DFT results

CuAu-ordered InAlAs₂, temperature: 300, mass of: Al, mass: 114.8
functional: Boltzmann equation in r2SCAN, with Al's mass set to 114.8
relative coherence contribution to the lattice thermal conductivity at 300 K (BTE, r2SCAN, one element's mass changed): 0.21 %
4-phonon to total scattering rate ratio τ_4ph⁻¹/τ_tot⁻¹ for heat-carrying modes with one element's mass rescaled (phonon BTE, r2SCAN, 300 K): 12.3 %
Λ50 at 300 K (phonon BTE, r2SCAN, mass of one element changed): 424.8 nm
κL along a at 300 K (BTE, r2SCAN, one element's mass modified): 28.30 W/(m·K)
r2SCAN lattice thermal conductivity κ_lat in the b direction at 300 K from the Boltzmann transport equation with one element's mass altered: 28.30 W/(m·K)
phonon thermal conductivity in the c direction at 300 K from the BTE with r2SCAN force constants and one element assigned a different mass: 25.41 W/(m·K)

magnesium cadmium tungsten oxide Mg₂CdWO₆ (space group R3, rhombohedral)
functional: a photodiode's simulation (drift-diffusion, with HSE06's gap and AMSET on r2SCAN's bands)
photodiode 3 dB bandwidth: 2.4127 GHz
bandwidth-efficiency product: 2.41 GHz
saturation current density J_sat: 394.5 A/cm²
quantum efficiency at a wavelength of 213 nm: 100 %